Computed values

Within PBEsol on HSE06 geometries, a vacancy of Zn in wurtzite ZnO (P63mc) (charge 0, spin 1, about Cs symmetry, nucleus: Zn with 4 O at 1.94 to 2.00 Å, 2.0 Å from the atom with the most spin, mean of 2 alike, the lower in isotropic coupling's size of 2 such) (remark: the isotropic part lacks core polarization) is found to have an a_iso(⁶⁷Zn) of -7.26 MHz and a Zn-67 anisotropic HFCC A_dip (A∥ = A_iso + 2A_dip) of -0.88 MHz.